Calculated properties

We ran PBEsol on HSE06 geometries on a Ni atom occupying a Ge lattice site (Ni_Ge) in rutile germanium dioxide (charge -1, spin 1/2, about D2h symmetry, nucleus: Ni with 6 O at 1.88 to 2.00 Å, part of the defect and with the most spin) (remark: transition-metal guests' couplings missed their lab check; much of the isotropic part may be the PAW potential's error; the orbital term is left out, and may be large) and found that its A_iso(⁶¹Ni) is 40.7 MHz.
When Ni on Si's site in Si2N2O in Cmc21 (charge +1, spin 5/2, about C1 symmetry, nucleus: Ni with 1 O at 1.75 Å and 3 N at 1.85 to 1.89 Å, part of the defect and with the most spin) is calculated with HSE06 hybrid DFT (remark: transition-metal guests' couplings missed their lab check; much of the isotropic part may be the PAW potential's error; the orbital term is left out, and may be large), the A_iso(⁶¹Ni) is 45.5 MHz.